the reaction Al(iPr-amd)Cl* → AlCl* + iPr-amd* on Al/Cu-terminated η2-CuAl(001) (axes b < c < a) (iPr-amd: N,N'-diisopropylacetamidinate) was studied in optB88-vdW//rev-vdW-DF2 (remark: this method puts whole depositions too far uphill), where its energy change of the surface reaction, each species adsorbed on its own equals 0.42 eV.
Within DD-PBE0 on HSE06 geometries, a complex of antisite carbon on the silicon sublattice and carbon-site nitrogen in 3C-SiC (space group F-43m) (3C polytype, charge 0, spin 1/2, about C3v symmetry) is found to have a N↑ − N↓ summed over all C atoms of 0.55 electrons, a N↑ − N↓ summed over all N atoms of 0.01 electrons and a N↑ − N↓ summed over all Si atoms of 0.44 electrons.
Within r2SCAN+rVV10, the band of the bend of SiH bonded to four Mo (the higher in wavenumber of 2 such; one mode per cell) at the reacting site before the step SiH2* → SiH* + H* (earlier: SiH4 dissociates at its bond to H, then the fragment gives H to the face) on bare Mo(110) (1.1 nm² cell) (remark: such values missed their lab check in r2SCAN+rVV10) is found to have a harmonic wavenumber of 599 1/cm and an ω_harm (D in place of H) of 440 1/cm.
Within PBEsol, the band of the O-H stretch of weakly hydrogen-bonded OH bonded to Si (one mode per cell) at the reacting site after the step Ga-O-H* + HfCl4 → Ga-O-HfCl3* + HCl (earlier: GaMe3 binds at O-H and loses Me as CH4, then H2O replaces the grafted group's Me with OH, releasing CH4 (twice)) on (101) surface of α-cristobalite SiO2 with 4.9 Q³ silanols/nm² (1.6 nm² cell) (remark: not checked against measurements; another conformer than in r2SCAN+rVV10; the product may have lower forms; rough, from few k-points) is found to have an infrared band strength per cell, summed over the two in-plane axes of 680 km/mol.
CH3OH(ads) → CH3(ads) + OH(ads) on Cp-precovered Ru(0001) (1.3 (Cp) per nm²) (1.59 nm² cell) was studied in rev-vdW-DF2 (remark: not checked against measurements), where its energy change of the surface reaction, each species adsorbed on its own equals -0.94 eV.
N migration by the interstitial mechanism in CaF2 (space group Fm-3m) (path: the lowest for long-range travel, charge +1) was studied in r2SCAN (remark: the supercell may bias an open shell's anisotropy; not checked against measurements), where its activation energy for migration under hydrostatic strain, volume change -1.5% equals 0.674 eV, its activation energy for migration under hydrostatic strain, volume change +1.5% equals 0.685 eV, its lowest migration barrier over all orientations under -2% biaxial strain in the (001) plane equals 0.671 eV, its lowest migration barrier over all orientations under +2% biaxial strain in the (001) plane equals 0.689 eV, its activation energy for migration in the most favorable orientation, uniaxially stressed along [110] to -1% strain equals 0.678 eV and its activation energy for migration in the most favorable orientation, uniaxially stressed along [110] to +1% strain equals 0.681 eV.
Within rev-vdW-DF2, the band of the wag of SiH2 bonded to N and O (one mode per cell) at the reacting site before the step O-SiH2(NHtBu)* + H2O → O-SiH2(OH)* + tBuNH2 (earlier: SiH2(NHtBu)2 binds at O-H and loses NHtBu as tBuNH2) on amorphous InGaZnO4 with 6.9 OH/nm² (1.2 nm² cell) (remark: such values missed their lab check in r2SCAN+rVV10; one small patch, and a learned potential made the glass) is found to have a harmonic wavenumber of 883 1/cm.
Within RPBE on r2SCAN geometries, rhodium-site tungsten in RhSi (space group Pnma) (rich limits set by the pure elements or spontaneous vacancies, ignoring other compounds) (remark: not checked against measurements) is found to have a defect formation energy of dissolved W, Rh-rich chemical potentials, bulk W reference of 2.35 eV and a defect formation energy of dissolved W, Si-rich chemical potentials, bulk W reference of 0.77 eV.
An O atom (neighbours Zn at 2.03 Å (which has 4 O), In at 2.15 Å (5 O), In at 2.21 Å (5 O), In at 2.28 Å (6 O); 2.7 Å from the defect) at an O vacancy (charge 0; the missing O was bonded to 1 In and 3 Zn; nearest metals Zn at 1.7 Å, Zn at 1.8 Å, Zn at 2.1 Å, In at 2.2 Å and Zn at 2.9 Å) in amorphous In-Zn oxide (In:Zn = 1:5) (1 eV broadening, energy scale calibrated to ZnO's measured peak) was studied in r2SCAN with half a core hole (remark: not checked against measurements; a learned potential made the glass; it may ionize in a larger cell), where its σ_peak (O K-edge absorption, 1st of 3 peaks) equals 1.14 Mb, its O K-edge XAS intensity at the top of peak 2 of 3 (as a cross section) equals 0.92 Mb and its O K-edge XANES intensity at the top of peak 3 of 3 (as a cross section) equals 0.60 Mb.
Within transition-state theory on ωB97M-V//r2SCAN+rVV10, the etch step (*Ge)(*Si)(*SiH)SiF + HF(g) + H2O(g) → (*Ge)(*Si)SiF2 + *SiH2 + H2O(g) (HF breaking the Si-Si dimer bond, with H2O as the proton's relay; Ge in place of one of the site's Si neighbours) on mono-H-terminated Si(100)-(2×1) (one H bonded to each dimer atom) (1.18 nm² cell) (remark: r2SCAN+rVV10 missed its lab check on barriers) is found to have a log10 of the surface reaction rate constant in s⁻¹ at 25 °C, from the adsorbed state of -7.4 and a log10 of the surface reaction rate constant in s⁻¹ at 600 °C, from the adsorbed state of 5.4.
Within PBEsol ΔSCF on r2SCAN+rVV10 geometries, a surface Hf atom (bonded to 6 O, and to C of the adsorbate; 1.1 Å below the adsorbate-free surface's top heavy atom) beside reacted AlMe2(OiPr) (split into C4H10AlO (on Hf and O) and CH3 (on Hf)) on clean monoclinic HfO2(001) slab (coverage 0.95 per nm²) (remark: its lab check passed, but had no case like this; the surface is metastable, as it has a lower form; its calibration, in a metal, may not carry over; other products may be lower; less sure for a transition metal in a compound) is found to have a BE(Hf 4f7/2) relative to E_vac of the surface prior to adsorption (single-line experimental calibration) of 21.65 eV.
A complex of aluminum-site magnesium and aluminum-site titanium in AlN (in its lowest form at each charge) was studied in HSE06 (remark: not checked against measurements), where its (0/+) thermodynamic transition level above the valence band edge equals 0.21 eV, its d(E_T − E_V)/dp, +1/0 level equals -5 meV/GPa and its rate of change with pressure of E_C − E_T for the (+1/0) level equals 48 meV/GPa.
BaTiO3 (perovskite, 8 f.u. cell, 2 Na in place of Ba, 2 Ta in place of Ti) (one quasi-random cell, stress-free, space group Cm, pseudocubic axes a ≤ b ≤ c, single domain at 0 K and fixed strain) was studied in PBEsol (remark: the same calculation in r2SCAN+rVV10 missed its lab check; the cell is polar, so this may be a frozen ferroelectric's response), where its average static dielectric constant equals 71.1, its static ε_r (E ∥ a) equals 85.3, its b-axis static dielectric constant equals 85.3 and its static dielectric constant along c equals 42.8.
Within LAK on r2SCAN geometries, an H atom (of a hydroxyl; nearest O at 1.015 and 1.61 Å; its O has In at 2.14 Å (which has 5 O), In at 2.27 Å (6 O), In at 2.42 Å (6 O)) at interstitial H (charge +1; as a hydroxyl; nearest metals In at 2.5 Å, In at 2.6 Å, In at 2.7 Å, In at 2.8 Å and In at 2.9 Å) in amorphous In2O3 (remark: such values missed their lab check, which had only other elements; a learned potential made the glass) is found to have an electric quadrupole coupling constant C_Q of the ²H nucleus of 0.156 MHz and an electric-field-gradient (EFG) asymmetry η of 0.08.
Within ωB97M-V//ωB97X-D3(BJ), gaseous Mg(OH)(hfac) (name: (hexafluoroacetylacetonato)(hydroxo)magnesium) is found to have a ΔE for cation relaxation from the neutral equilibrium structure of -0.43 eV and an anion relaxation energy (E_relaxed − E_neutral geometry) of -0.50 eV.
Within PBEsol with a finer k-mesh on r2SCAN+rVV10 geometries, a shorted capacitor of wurtzite Al0.67Sc0.33N (0001) on Pt(111) and under Zr-ended ZrN(111) (8 cation planes thick, ordered alloy with zigzag chains of the rarer cation, fcc Pt and rock-salt ZrN strained to fit the film, abrupt single-domain model) (remark: not checked against measurements) is found to have an energy difference between the two polarisation directions (upward minus downward) of 2.01 J/m^2.